Simulation summary

crystal, space group, case, method, density of states at the Fermi level [states/(eV atom)]
Rh, Fm-3m, "randomly placed In atoms on Rh sites, 2.9 per 100 lattice sites", PBEsol, 1.2
OsSi, Pm-3m, "free-standing 1.78 nm thick (111) film, 21 atomic layers, both faces Si-terminated", RPBE on rescaled r2SCAN geometries, 0.253